First-principles data

We ran HISS + transition-state theory with r²SCAN prefactors on O interstitial in low-density amorphous InGaZnO4 (4.75 g/cm³) (averaged across sites) (remark: a learned potential made the glass; not checked against measurements; it may sooner change its charge at most sites; a lower hop is often missed) and found that its log10 of the lowest-barrier hop rate per second, charge 0, O-O bond passing to another pair of O, at 100 °C is -12.7, its log10 of the lowest-barrier hop rate per second, charge 0, O-O bond passing to another pair of O, at 250 °C is -5.3 and its log10 of the lowest-barrier hop rate per second, charge 0, O-O bond passing to another pair of O, at 400 °C is -1.2.

We ran r²SCAN + transition-state theory on H at an interstitial site in amorphous In-Sc oxide (In:Sc = 5:1 at. ratio) (averaged across sites) (remark: a learned potential made the glass; not checked against measurements; in r2SCAN it would probably ionise first at some sites) and found that its log10 k_hop(100 °C) in s⁻¹, minimum-E_a H migration between metal cations, defect charge -1 is 2.1, its log10 k_hop(250 °C) in s⁻¹, minimum-E_a H migration between metal cations, defect charge -1 is 5.2 and its log10 k_hop(400 °C) in s⁻¹, minimum-E_a H migration between metal cations, defect charge -1 is 7.0.

We ran DD-PBE0 + transition-state theory with r²SCAN prefactors on a V_O filled by one H in amorphous In-Ge-O, In:Ge = 5:1 (averaged across sites) (remark: a learned potential made the glass; not checked against measurements; in r2SCAN it would probably ionise first at some sites) and found that its log10 k_hop(100 °C) in s⁻¹, minimum-E_a H migration between metal cations, defect charge +1 is -6.5, its log10 k_hop(250 °C) in s⁻¹, minimum-E_a H migration between metal cations, defect charge +1 is -1.0 and its log10 k_hop(400 °C) in s⁻¹, minimum-E_a H migration between metal cations, defect charge +1 is 2.0.